According to r²SCAN+rVV10, H2O adsorbed on a full inhibitor layer of butanethiol (bound by BuSH + OH* → C4H9S* + H2O; 2.7 per nm²) on amorphous TiO₂ surface bearing 4.1 OH groups per nm² (surface cell area 1.46 nm²) (remark: one patch of a glass that a learned potential made) has a change in the cell's dipole moment on adsorption (positive if its positive end points outward) of 0.20 e Å, a zero-point correction to the adsorption energy of 0.10 eV and a harmonic entropy of adsorption (250 °C, 1 bar) of -141 J/(mol K).